Computed values

| compound | space group | system | functional | remark | result |
|---|---|---|---|---|---|
| amorphous SiO2 with 4.1 OH/nm² | - | reaction O-[C5H13O2Si]* + HfCp(NMe2)3 → O-Hf(C5H5)(NMe2)2* + [C5H13O2Si]NMe2 (HfCp(NMe2)3 = (cyclopentadienyl)tris(dimethylamido)hafnium) at a full inhibitor layer of trimethoxy(propyl)silane (bound by Si(nPr)(OMe)3 + H* → SiC5H13O2* + CH4O; 2.8 per nm²), less one molecule per cell,, 1.45 nm² cell | r²SCAN+rVV10 | not checked against measurements; one patch of a glass that a learned potential made; the slab has a lower form | ΔE_r for forming the adsorbed products from the non-interacting reactants 0.70 eV |
| metal-ferroelectric-metal stack of (001)-oriented P4mm PbTiO3 and Pt(001) electrodes at zero bias | - | 17 cation planes thick, ending in TiO2, fcc Pt strained to fit the film, abrupt single-domain model, planes counted from the interface that the polarization points away from | r²SCAN+rVV10 | not checked against measurements | local cation–anion polar displacement normal to the interface at cation plane 1 0.27 Å; local cation–anion polar displacement normal to the interface at cation plane 2 0.41 Å; local cation–anion polar displacement normal to the interface at cation plane 3 0.32 Å; local cation–anion polar displacement normal to the interface at cation plane 4 0.43 Å; local cation–anion polar displacement normal to the interface at cation plane 5 0.32 Å; local cation–anion polar displacement normal to the interface at cation plane 6 0.43 Å |
| reaction (Cp)* → CHCHCHCHCH* on Al/Rh-terminated RhAl(110) | - | - | rev-vdW-DF2 | not checked against measurements | reaction energy with each species adsorbed separately 0.97 eV |
| the aqueous cleavage of the Ge-Si bond of Ge(GeH3)2(OH)-SiH3 (a cluster model of SiGe) by HF2⁻ | - | 3 further explicit waters, etchant at 1 mol/L, an alternative to the lowest path found, associative path | ωB97M-V/SMD//B3LYP-D4 | this method missed its lab check; ωB97M-V's barriers for Ge and SiGe are far above those from measured etch rates | ΔG‡ at 25 °C (maximum rise in G from the reactants or any prior minimum) 148.4 kJ/mol |
| orthorhombic LuPdGa2 | Cmcm, No. 63 | r2SCAN structure, axes a < c < b | LAK + Boltzmann transport with a constant mean free path | the same calculation in r2SCAN missed its lab check | n_H(295 K) from the magnitude of the mean Hall coefficient 1.58 ×10²² cm⁻³; Hall mobility μ_H at 295 K per nanometer of mean free path 2.60 cm² V⁻¹ s⁻¹ |
| amorphous InGaZnO4 (cooled at 270 K/ps) | - | O atom (bonded to 2 Ga; 3.40 Å from the defect) at an O vacancy (charge +2; the missing O was bonded to 1 In and 2 Ga; nearest metals Ga at 1.6 Å, Ga at 2.1 Å, In at 2.3 Å, In at 3.3 Å and Zn at 3.6 Å) | HSE06 on r²SCAN geometries | such values missed their lab check; a learned potential made the glass; includes a lasting rearrangement of the glass | NQCC C_Q for ¹⁷O -5.04 MHz |
| polar o-phase (Pca21) Hf0.5Zr0.5O2 (011) film with 8 layers of metal ions and vacuum on both sides | - | polar axis c, Hf and Zr in alternate planes, at -3% biaxial strain, with 1 × (OH⁻ added on the positive face and H⁺ added on the negative face) per 35 Å² cell | r²SCAN+rVV10 | not checked against measurements; sensitive to the arrangement of H; the k-mesh can miss a band edge | bulk-based EA of the positively polarized surface 2.57 eV; electron affinity from the bulk CBM at the negative polar surface 1.67 eV |
| the reaction Ru(acac)2(CO)2* → Ru(acac)(CO)2* + acac* on Ru(0001) precovered with 5.7 NH per nm² | - | 1.59 nm² cell, acac: acetylacetonate | harmonic transition-state theory on rev-vdW-DF2 | this method missed its lab check on clean surfaces' barriers; any barrier to entering the layer is left out; DFT didn't follow the whole path; may be too fast, as any rise to the separated fragments isn't counted | log10 of the reactive sticking coefficient at 300 °C, neglecting site blocking by the layer 0.0 |
| pristine TiN(100) | - | ordered monolayer of the phosphonic acid C12H27O3P (R-PO(OH)2 → RPO3H* + ½ H2, R = dodecyl), 4.48 molecules per nm², 2 per cell | r²SCAN+rVV10 on rev-vdW-DF2 geometries | this kind of calculation missed its lab check; such changes were mostly too negative | work function shift ΔΦ on coating 0.55 eV |
| ceria (CeO2) | - | Cr at an interstitial site (Cr_i) | r²SCAN with HSE06 band edges | a lower state may be missing; an unsure finite-size correction; such peaks were too low in GaN | photoluminescence peak energy for radiative recombination of a conduction-band electron with the defect in charge state +4 1.45 eV |
| monoclinic HfO2 | P2_1/c, No. 14 | La–vacancy defect pair (La_Hf–V_O), charge -2, spin 1/2, on the O site with 3 Hf at a mean 2.08 Å, about C1 symmetry, nucleus: Hf with 7 O at 2.10 to 2.24 Å, 3.27 Å from the atom with the most spin | HSE | hardly checked against measurements for such a metal; the orbital term is left out, and may be large; the isotropic part lacks core polarization | ¹⁷⁷Hf A-tensor eigenvalue of smallest magnitude -4.07 MHz; intermediate-magnitude principal value of the ¹⁷⁷Hf hyperfine tensor -16.9 MHz; ¹⁷⁷Hf principal hyperfine coupling constant (largest in magnitude) -18.2 MHz |
| m-HfO2(001) on a-SiO2 | - | O vacancy (charge +2; 1.5 Å into the monoclinic HfO2 from the interface; nearest its centre are O at 1.9 Å, Hf at 2.3 Å and Hf at 2.3 Å) in a stack | PBEsol on HSE06 geometries | atoms' shifts narrowly missed their lab check; one small model of the interface | initial-state O 1s binding energy shift due to the defect, for a single atom 1.9 Å from the defect centre 1.00 eV; defect-induced initial-state Hf 4f binding-energy shift for one atom 2.3 Å from the defect center (lower-valued of 2 site types at that distance) 0.55 eV; defect-induced Hf 4f core-level binding energy shift (initial-state approximation, single atom at 2.3 Å from the defect centre, higher-valued of 2 groups there) 0.83 eV; defect-induced initial-state O 1s binding-energy shift for one atom 2.5 Å from the defect center (lower-valued of 2 site types at that distance) 0.63 eV; defect-induced O 1s core-level binding energy shift (initial-state approximation, single atom at 2.5 Å from the defect centre, higher-valued of 2 groups there) 0.77 eV; initial-state Hf 4f binding energy shift due to the defect, for a single atom 2.5 Å from the defect centre 0.41 eV |